Formula, Case, Theory, Remark, Result
amorphous InGaZnO4 of low density (4.75 g/cm³), "O atom (bonded to 2 In, 1 Ga and 1 Zn; 3.80 Å from the defect) at an O vacancy holding two H (charge +2; as one H on metal and a hydroxyl; the missing O was bonded to 2 In, 1 Ga and 1 Zn; nearest metals Ga at 1.9 Å, In at 2.2 Å, In at 2.6 Å, Zn at 2.6 Å and Zn at 3.5 Å)", r²SCAN, such values missed their lab check; a learned potential made the glass, ¹⁷O NMR quadrupolar coupling parameter C_Q 4.17 MHz; asymmetry parameter η of the electric field gradient tensor 0.81
amorphous phase of In-Ga-Zn-O with 10:1:1 cation stoichiometry, "O atom (bonded to 4 In; 3.56 Å from the defect) at an O vacancy (charge 0; the missing O was bonded to 3 In; nearest metals In at 2.0 Å, In at 2.1 Å, In at 2.3 Å, In at 2.9 Å and Zn at 3.2 Å)", LAK on r2SCAN geometries, such values missed their lab check; a learned potential made the glass; it may ionize in a larger cell, ¹⁷O NMR quadrupolar coupling parameter C_Q 1.33 MHz
amorphous-phase In₂O₃, "O atom (bonded to 4 In at 2.15 to 2.37 Å), non-defective cell, melt-quench realization 2", r²SCAN, such values missed their lab check; a learned potential made the glass, ¹⁷O NMR quadrupolar coupling parameter C_Q -1.34 MHz; asymmetry parameter η of the electric field gradient tensor 0.27
amorphous indium zinc oxide with an atomic In:Zn ratio of 1:1, "O atom (bonded to 2 In and 2 Zn; 2.47 Å from the defect) (the lower in coupling of 2 such) at interstitial H (charge -1; as H on metal; nearest metals Zn at 1.7 Å, Zn at 1.8 Å, In at 2.8 Å, Zn at 2.9 Å and Zn at 3.1 Å)", HSE06 on r2SCAN geometries, such values missed their lab check; a learned potential made the glass; usually not the lowest form at this charge, ¹⁷O NMR quadrupolar coupling parameter C_Q 1.64 MHz
amorphous indium zinc oxide with an atomic In:Zn ratio of 1:5, "O atom (bonded to 2 In and 2 Zn; 2.90 Å from the defect) at an O vacancy holding one H (charge -1; as H on metal; the missing O was bonded to 4 Zn; nearest metals Zn at 1.8 Å, Zn at 1.9 Å, Zn at 2.4 Å, Zn at 2.6 Å and Zn at 3.2 Å)", LAK on r2SCAN geometries, "such values missed their lab check; a learned potential made the glass; it may ionize in a larger cell; metals trap two of the electrons, and in HSE06 such forms are almost never as stable as charge +1; the sign means little, as η is near 1", ¹⁷O NMR quadrupolar coupling parameter C_Q 2.09 MHz
amorphous phase of In-Ga-Zn-O with 4:1:1 cation stoichiometry, "O atom (bonded to 3 In and 1 Zn at 2.01 to 2.23 Å), non-defective cell, melt-quench realization 3", r²SCAN, such values missed their lab check; a learned potential made the glass, ¹⁷O NMR quadrupolar coupling parameter C_Q 3.41 MHz; asymmetry parameter η of the electric field gradient tensor 0.23
amorphous phase of In-Ga-Zn-O with 3:1:2 cation stoichiometry, "O atom (bonded to 2 In and 2 Zn at 1.98 to 2.34 Å), non-defective cell, melt-quench realization 4", LAK on r2SCAN geometries, such values missed their lab check; a learned potential made the glass, ¹⁷O NMR quadrupolar coupling parameter C_Q -3.04 MHz
amorphous phase of In-Ga-Zn-O with 1:1:2 cation stoichiometry, "O atom (bonded to 2 Ga and 1 Zn; 2.93 Å from the defect) at interstitial H (charge -1; as H on metal; nearest metals Zn at 1.8 Å, In at 1.9 Å, Zn at 2.9 Å, Ga at 3.0 Å and Zn at 3.2 Å)", LAK on r2SCAN geometries, such values missed their lab check; a learned potential made the glass; usually not the lowest form at this charge, ¹⁷O NMR quadrupolar coupling parameter C_Q 4.46 MHz
amorphous In-Ga-Zn oxide (In:Ga:Zn = 4:2:3), "O atom (bonded to 4 In; 3.99 Å from the defect) at an O vacancy holding one H (charge +1; as H on metal; the missing O was bonded to 3 In and 1 Zn; nearest metals In at 2.1 Å, In at 2.3 Å, Zn at 2.3 Å, In at 2.4 Å and Zn at 3.2 Å)", HSE06 on r2SCAN geometries, such values missed their lab check; a learned potential made the glass, ¹⁷O NMR quadrupolar coupling parameter C_Q -3.49 MHz
amorphous phase of In-Ga-Zn-O with 3:1:1 cation stoichiometry, "O atom (bonded to 4 In and 1 Ga; to 3 In and 1 Ga without the defect; 2.93 Å from the defect) at interstitial H (charge -1; as H on metal; nearest metals In at 1.8 Å, Ga at 1.8 Å, In at 3.1 Å, Ga at 3.1 Å and In at 3.4 Å)", LAK on r2SCAN geometries, such values missed their lab check; a learned potential made the glass; usually not the lowest form at this charge, ¹⁷O NMR quadrupolar coupling parameter C_Q 0.76 MHz